Within PET-OMAD-S (machine-learned potential), Li4ScIn3Te8 (C2/m) is found to have a shear sound speed (polycrystalline) of 1.595 km/s and a θD from the mean sound velocity of 179.6 K.
SrRuAlO6 (P312) was studied in DFT (PBEsol), where its shear sound speed (polycrystalline) equals 2.986 km/s and its θD from the mean sound velocity equals 424.9 K.
Within PET-OMAD-S (machine-learned potential), Ba2SrIn3Sn3H3 (R3) is found to have a shear sound speed (polycrystalline) of 1.923 km/s and a θD from the mean sound velocity of 217.3 K.
Within SevenNet-l3i5 (machine-learned potential), SrPb3Cu2O4F4 (Amm2) is found to have a shear sound speed (polycrystalline) of 1.936 km/s and a θD from the mean sound velocity of 259.0 K.
Zr3TiSi4O16 (C2) was studied in MACE-MPA-0+D3(BJ) (machine-learned potential), where its shear sound speed (polycrystalline) equals 4.377 km/s and its θD from the mean sound velocity equals 681.6 K.
V4Cr4Mo (Cm) was studied in SevenNet-l3i5 (machine-learned potential), where its shear sound speed (polycrystalline) equals 2.638 km/s and its θD from the mean sound velocity equals 380.4 K.
Within MACE-MPA-0 (machine-learned potential), CdHgZn2Sn4Sb8 (C2) is found to have a shear sound speed (polycrystalline) of 1.377 km/s and a θD from the mean sound velocity of 142.6 K.
Within PET-MAD-S 1.6 (machine-learned potential), BaAlGaSe4 (Ama2) is found to have a shear sound speed (polycrystalline) of 1.995 km/s and a θD from the mean sound velocity of 214.0 K.
Within PET-OMAD-S+D3(BJ) (machine-learned potential), Rh8Al5Ga3 (P1) is found to have a shear sound speed (polycrystalline) of 2.724 km/s and a θD from the mean sound velocity of 385.4 K.
ZnBi2F8 (C2/m) was studied in DFT (PBEsol), where its shear sound speed (polycrystalline) equals 1.963 km/s and its θD from the mean sound velocity equals 269.6 K.
Sr3AsBi (Pmmn) was studied in DFT (PBEsol), where its shear sound speed (polycrystalline) equals 1.980 km/s and its θD from the mean sound velocity equals 199.7 K.
HfTi3MoIr3 (C2/c) was studied in MACE-MPA-0 (machine-learned potential), where its shear sound speed (polycrystalline) equals 2.325 km/s and its θD from the mean sound velocity equals 310.4 K.
Within DFT (PBEsol), Fe8Si7Ge (R3) is found to have a shear sound speed (polycrystalline) of 4.575 km/s and a θD from the mean sound velocity of 682.8 K.
VW3C4 (Fmm2) was studied in PET-OMat-S (machine-learned potential), where its shear sound speed (polycrystalline) equals 4.271 km/s and its θD from the mean sound velocity equals 647.9 K.
Within MEAM (force field), Mn6Fe6CoNi2 (Cm) is found to have a shear sound speed (polycrystalline) of 2.548 km/s and a θD from the mean sound velocity of 374.3 K.
Nb10PtAu (P-1) was studied in SevenNet-0 (machine-learned potential), where its shear sound speed (polycrystalline) equals 1.157 km/s and its θD from the mean sound velocity equals 149.8 K.